r2SCAN+rVV10 gives an F atom (bonded to 2 Al of the surface) of reacted XeF2 (split into Xe (with no bond to the surface) and 2 × F (on Al)) on a-Al₂O₃ functionalized with OH at 7.2 groups/nm² (θ = 0.90 nm⁻²) (remark: one small patch, and a learned potential made the glass; the surface is metastable, as it has a lower form; other products may be lower) a d_min(F_ads–Al_surf) of 1.78 angstrom, a distance from F to the farthest surface Al atom bonded to it of 2.12 angstrom and a height above the topmost non-hydrogen atom of the adsorbate-free surface of -1.5 angstrom.